When a native silicon interstitial (Si_i) in 4H-carborundum (P6_3mc) (4H polytype, charge +3, spin 1/2, about C3v symmetry, nucleus: C with 4 Si at 1.87 to 1.90 Å, 4.7 Å from the atom with the most spin, mean of 3 alike) is calculated with hybrid DFT (HSE06) (remark: this charge is never the stable one), the isotropic ¹³C hyperfine coupling a is 6.14 MHz, the axial ¹³C hyperfine coupling b (A∥ = a + 2b) is 0.78 MHz, the net spin on the atom (in its Voronoi cell) is 0.008 electrons, the net s spin on the atom (in its PAW sphere) is 0.001 electrons and the net p spin on the atom (in its PAW sphere) is 0.004 electrons.